HSE06 gives LiUO2(BO3) (#14) a calculated band gap of 3.98 eV.

HSE06 predicts that C2SO4F4 (#14) has a calculated band gap of 8.48 eV.

HSE06 predicts that ordered In0.25Ga1.75Si2O7 (#1) has a calculated band gap of 5.53 eV.

HSE06 predicts that Ba2Mg(AsO4)2 (P21/c) has a calculated band gap of 5.64 eV.

DD-r2SCANH gives CaC2O4 (Pmna) a calculated band gap of 7.96 eV.

r²SCAN gives Mg2Ag5Ga3 intermetallic (#15) a calculated band gap of 0.00 eV.

HSE06 predicts that Pb2Pa2O7 (Fd-3m) has a calculated band gap of 2.74 eV.

r²SCAN gives Ca3Rh4Ga4 intermetallic (#217) a calculated band gap of 0.00 eV.

r²SCAN predicts that xenotime-type ErAsO4 (remark: 4f levels left out) has a calculated band gap of 4.72 eV.

HSE06 predicts that MgVO3 (Cmcm) has a calculated band gap of 4.19 eV.

HSE06 gives NiGa15Si16O48 (#157) a calculated band gap of 1.99 eV.

HSE06 gives RbC4O4N3H2 (#2) a calculated band gap of 2.87 eV.